DFT results

We ran optB88-vdW on VS2H [No. 160] and found that its harmonic average of the effective mass of holes over crystal directions is 2.678 m_e.

We ran DFT (r2SCAN) on Zn5HgS4Se2 [No. 156] and found that its enthalpy of formation is -0.79 eV per atom.

When ordered CoGa0.8Al0.2 [No. 123] (-0.75% strain applied along the [110] axis) is calculated with MS-B86bl (remark: doubtful: the average over energy may be far from the value at the Fermi level itself, and can even change the other way), the density of states N(E) averaged over approximately E_F ± 0.2 eV is 0.559 states/eV per atom.

When Na2BaIrO4 [No. 119] is calculated with SevenNet-0 (machine-learned potential), the volume is 16.6 Å³/atom.

We ran hybrid DFT (HSE06) on Ba3BiO [No. 221] ((111) biaxial strain, ε_∥ = +2%, ε_⊥ = 0) and found that its computed band-gap energy is 0.00 eV.

When Ti2FeNi9 [No. 123] is calculated with PET-OMat-S (machine-learned potential), the enthalpy of formation is -0.33 eV per atom.

In experiments on unstrained InF3 (R-3c), the band gap is 8.2 eV. We ran PBE0@PBE on InF3 [R-3c] (+1.5% biaxial strain in the (0001) plane) and found that its computed direct gap E_g,dir is 7.077 eV.

We ran DFT (r2SCAN) on AgAlGeS4 [I-4] (-2% uniaxial strain along [001]) (remark: doubtful) and found that its CBM effective mass is 1.69 m_e.

When C20F14N4 [P-1] (at 3 GPa) is calculated with rVV10, the computed direct gap E_g,dir is 1.463 eV.

We ran PET-OMat-S (machine-learned potential) on MnPdNiGa [No. 119] ((001)-plane biaxial strain: +2%) and found that its volume is 13.6 Å³/atom.

We ran DFT-LDA on Ru2Pt2PdMn2Ni [C2/m] (remark: doubtful: it includes the strain energy of another functional's geometry) and found that its enthalpy of formation is 0.09 eV per atom.

In the lab, ZnSiN2 (Pna21) shows a refractive index of 2.18 (film, at 676.4 nm, in the basal plane, TM guided mode, assumed to be n_y). We ran DFT (r2SCAN) on orthorhombic ZnSiN2 [Pna21] (+5.4% shear strain between [100] and [010]) and found that its strong-absorption onset (α = 10 μm⁻¹) is 5.299 eV, its reflectance R at λ = 589 nm is 14.28 %, its real part of the complex refractive index at 589 nm is 2.215, its k (589 nm) is 0.000, its real part of the complex refractive index at 193 nm is 2.866 and its k (193 nm) is 0.875.

When 2H-BaNiO3 ((11-20)-plane biaxial strain: -1%) is calculated with TPSSh, the computed direct gap E_g,dir is 2.575 eV.

When Cs2Te5 [C2/m] is calculated with PET-MAD-S 1.6 (machine-learned potential), the incompressibility is 14 GPa.

When Ag2AuSn4 [No. 166] (at p = 2.5 GPa) is calculated with LAK, the density of states N(E) averaged over approximately E_F ± 0.2 eV is 0.386 states/eV per atom.

When Ti2Mo5Co [No. 47] is calculated with hybrid DFT (HSE06), the computed band-gap energy is 0.00 eV.